* Li₃Cu(CO₃)(PO₄) (P2₁/m): r2SCAN+U E_f -2.08 eV/atom
* SrCa₂Sb₂ (P3̄m1): DFT (r2SCAN) E_f -1.26 eV/atom
* YMoB₄ (Pbam), spin-paired calculation: DFT (r2SCAN) E_f -0.67 eV/atom
* YO(OH) (P2₁/m): DFT (r2SCAN) E_f -2.87 eV/atom